According to DFT (LDA), cubic strontium titanate (+1.5% uniaxial strain along [111]) (remark: doubtful) has a wavenumber of the lowest-lying optical phonon at the Brillouin zone centre (negative if imaginary) of -84.73 1/cm. According to MACE-MPA-0 (machine-learned potential), Nb2Se5 [Pmm2, no. 25] has a wavenumber of the lowest-lying optical phonon at the Brillouin zone centre (negative if imaginary) of -57.41 1/cm. At the optB88-vdW level, chalcopyrite zinc tin antimonide (at 4 GPa) shows a wavenumber of the lowest-lying optical phonon at the Brillouin zone centre (negative if imaginary) of 26.40 1/cm. At the PET-MAD-S 1.6 (machine-learned potential) level, rock-salt scandium nitride (+3% biaxial strain in the (111) plane) shows a wavenumber of the lowest-lying optical phonon at the Brillouin zone centre (negative if imaginary) of 311.7 1/cm. At the MACE-MPA-0 (machine-learned potential) level, ordered AlAs0.5Sb0.5 [R3m, no. 160] (-4.5% uniaxial strain along [0001]) shows a wavenumber of the lowest-lying optical phonon at the Brillouin zone centre (negative if imaginary) of 54.70 1/cm. At the MACE-MPA-0 (machine-learned potential) level, a sheet of AlS (on the lattice of GaS) shows a wavenumber of the lowest-lying optical phonon at the Brillouin zone centre (negative if imaginary) of 76.60 1/cm. According to PET-OMat-S (machine-learned potential), ordered GeS1.25Se0.5Te0.25 [Cm, no. 8] has a wavenumber of the lowest-lying optical phonon at the Brillouin zone centre (negative if imaginary) of 39.74 1/cm. According to DFT-PBEsol, BaAlSiH [P3m1] has a wavenumber of the lowest-lying optical phonon at the Brillouin zone centre (negative if imaginary) of 145.8 1/cm.